According to r2SCAN+rVV10, orthorhombic ZnHoKSe3 (Cmcm) (remark: 4f levels left out) has a ΔE_hull of 16 meV atom⁻¹ and a crystal density of 5.30 g/cm³.
At the r2SCAN level, orthorhombic GaCu2DySr2O7 (Ima2) shows a shear modulus G of 64.6 GPa, a Young's modulus of 166 GPa, a Poisson's ratio σ of 0.28, a crystal density of 6.41 g/cm³, a bulk modulus of 125 GPa and a Ranganathan–Ostoja-Starzewski anisotropy index of 0.24.
At the r2SCAN level, tetragonal AgPtBa4 (P4/mmm) shows an optical reflectivity R at 450 nm of 11 %, an optical reflectivity R at 550 nm of 42 %, an optical reflectivity R at 633 nm of 61 % and an optical reflectivity R at 650 nm of 64 %.
At the r2SCAN+rVV10 level, orthorhombic Hg2TlRbSe4 (I222) shows a Hg 5d-band center vs. VBM (occupied states) of -6.36 eV, an occupation n_4p per Se atom of 4.8 and a Se 4p-band center vs. VBM (occupied states) of -1.39 eV.